Computed values

Within r2SCAN meta-GGA, HfZr3Cr2Mn6 (space group R3m) (remark: doubtful: it includes the strain energy of another functional's geometry) is found to have an enthalpy of mixing ΔH_mix from the R-3m end members Zr2CrMn3 and Hf2CrMn3 of 1.220 meV per atom.